Calculations on orthorhombic Ni<sub>5</sub>In<sub>3</sub>Sn<sub>2</sub> (space group Cmcm) with r2SCAN yield a mean Bader atomic volume of nickel of 13.3 Å3, a mean Bader atomic volume of indium of 18.4 Å3 and a mean Bader atomic volume of tin of 18.7 Å3.
With r2SCAN, we obtain for orthorhombic Mg<sub>3</sub>PdAg (space group Cmcm) a mean Bader atomic volume of magnesium of 7.5 Å3, a mean Bader atomic volume of palladium of 35.3 Å3 and a mean Bader atomic volume of silver of 31.5 Å3.
Calculations on orthorhombic ScRh<sub>2</sub>Ge (space group Cmcm) with r2SCAN yield a mean Bader atomic volume of scandium of 10.1 Å3, a mean Bader atomic volume of rhodium of 18.9 Å3 and a mean Bader atomic volume of germanium of 14.2 Å3.
With r2SCAN, we obtain for BaTe3O7 (space group P21/c) a mean Bader atomic volume of barium of 25.0 Å3, a mean Bader atomic volume of tellurium of 18.1 Å3 and a mean Bader atomic volume of oxygen of 14.8 Å3.
With r2SCAN, we obtain for orthorhombic Mg<sub>2</sub>CuGa (space group Cmcm) a mean Bader atomic volume of magnesium of 6.8 Å3, a mean Bader atomic volume of copper of 22.5 Å3 and a mean Bader atomic volume of gallium of 32.7 Å3.
With r2SCAN+U, we obtain for trigonal NiMn<sub>2</sub>O<sub>6</sub> (space group P-31m) a mean Bader atomic volume of nickel of 8.3 Å3, a mean Bader atomic volume of manganese of 6.4 Å3 and a mean Bader atomic volume of oxygen of 10.7 Å3.
With r2SCAN, we obtain for tetragonal Ta<sub>5</sub>Ru<sub>4</sub>Rh (space group P4/mmm) a mean Bader atomic volume of tantalum of 13.6 Å3, a mean Bader atomic volume of ruthenium of 17.8 Å3 and a mean Bader atomic volume of rhodium of 18.6 Å3.
With r2SCAN+rVV10, we obtain for monoclinic Ca<sub>3</sub>Y<sub>4</sub>Se<sub>8</sub> (space group C2/m) a mean Bader atomic volume of calcium of 13.4 Å3, a mean Bader atomic volume of yttrium of 15.8 Å3 and a mean Bader atomic volume of selenium of 35.5 Å3.
With r2SCAN+rVV10, we obtain for C30H38N6O4 (space group P-1) a mean Bader atomic volume of carbon of 9.1 Å3, a mean Bader atomic volume of hydrogen of 6.1 Å3, a mean Bader atomic volume of oxygen of 17.5 Å3 and a mean Bader atomic volume of nitrogen of 13.9 Å3.
With r2SCAN+U, we obtain for monoclinic CsV<sub>2</sub>O<sub>5</sub> (space group P2<sub>1</sub>/c) a mean Bader atomic volume of cesium of 36.7 Å3, a mean Bader atomic volume of vanadium of 7.7 Å3 and a mean Bader atomic volume of oxygen of 17.0 Å3.
Calculations on monoclinic C<sub>10</sub>H<sub>8</sub>CdCl<sub>4</sub>N<sub>2</sub> (space group P2<sub>1</sub>/c) with r2SCAN+rVV10 yield a mean Bader atomic volume of nitrogen of 13.5 Å3, a mean Bader atomic volume of hydrogen of 5.8 Å3, a mean Bader atomic volume of cadmium of 15.5 Å3, a mean Bader atomic volume of carbon of 10.1 Å3 and a mean Bader atomic volume of chlorine of 30.0 Å3.
With r2SCAN, we obtain for tetragonal La<sub>2</sub>AgSn<sub>2</sub> (space group P4/mbm) a mean Bader atomic volume of lanthanum of 25.9 Å3, a mean Bader atomic volume of silver of 29.7 Å3 and a mean Bader atomic volume of tin of 32.3 Å3.
Calculations on Ca5Sn2Bi (space group I4/mcm) with r2SCAN yield a mean Bader atomic volume of calcium of 17.3 Å3, a mean Bader atomic volume of tin of 48.7 Å3 and a mean Bader atomic volume of bismuth of 63.0 Å3.
With r2SCAN+rVV10, we obtain for monoclinic Tl<sub>2</sub>In<sub>3</sub>At<sub>5</sub> (space group C2/m) a mean Bader atomic volume of thallium of 34.1 Å3, a mean Bader atomic volume of indium of 32.6 Å3 and a mean Bader atomic volume of astatine of 52.9 Å3.
With r2SCAN, we obtain for trigonal Y<sub>3</sub>AsSe<sub>2</sub> (space group P-3m1) a mean Bader atomic volume of yttrium of 16.0 Å3, a mean Bader atomic volume of arsenic of 32.9 Å3 and a mean Bader atomic volume of selenium of 32.2 Å3.
Calculations on orthorhombic Mg<sub>2</sub>ZrZn (space group Pmmm) with r2SCAN yield a mean Bader atomic volume of magnesium of 7.7 Å3, a mean Bader atomic volume of zirconium of 27.1 Å3 and a mean Bader atomic volume of zinc of 31.0 Å3.
Calculations on cubic Sr<sub>3</sub>Ni<sub>4</sub>Ga<sub>4</sub> (space group I-43m) with r2SCAN yield a mean Bader atomic volume of strontium of 18.9 Å3, a mean Bader atomic volume of nickel of 16.6 Å3 and a mean Bader atomic volume of gallium of 22.5 Å3.
With r2SCAN+rVV10, we obtain for monoclinic AmI4Pb (space group #12) a mean Bader atomic volume of lead of 26.8 Å3, a mean Bader atomic volume of americium of 25.2 Å3 and a mean Bader atomic volume of iodine of 50.4 Å3.
With r2SCAN, we obtain for KY3F10 (space group Fm-3m) a mean Bader atomic volume of potassium of 19.3 Å3, a mean Bader atomic volume of yttrium of 11.6 Å3 and a mean Bader atomic volume of fluorine of 13.7 Å3.
Calculations on Rh2In2Ga (space group P4/mbm) with r2SCAN yield a mean Bader atomic volume of rhodium of 18.6 Å3, a mean Bader atomic volume of indium of 17.6 Å3 and a mean Bader atomic volume of gallium of 14.7 Å3.
With r2SCAN, we obtain for orthorhombic Sb<sub>2</sub>O<sub>5</sub> (space group Pbam) a mean Bader atomic volume of antimony of 8.8 Å3 and a mean Bader atomic volume of oxygen of 13.5 Å3.
With r2SCAN, we obtain for orthorhombic RhPSe (space group Pca2<sub>1</sub>) a mean Bader atomic volume of rhodium of 15.4 Å3, a mean Bader atomic volume of phosphorus of 15.1 Å3 and a mean Bader atomic volume of selenium of 19.2 Å3.
Calculations on orthorhombic Pt<sub>2</sub>In<sub>2</sub>Ga (space group Immm) with r2SCAN yield a mean Bader atomic volume of platinum of 21.8 Å3, a mean Bader atomic volume of indium of 18.0 Å3 and a mean Bader atomic volume of gallium of 13.7 Å3.
With r2SCAN, we obtain for orthorhombic Sr<sub>2</sub>AgZn<sub>3</sub> (space group Fmmm) a mean Bader atomic volume of strontium of 20.9 Å3, a mean Bader atomic volume of silver of 31.4 Å3 and a mean Bader atomic volume of zinc of 26.8 Å3.